Calculations on Sc2ZrC2 in P-3m1, no. 164 with DFT-r2SCAN (remark: the magnetic order is undecided) yield a largest atomic moment of 0.05 μB, a magnetisation of 0.06 T and a size of the spin polarisation at Fermi level of 29 %.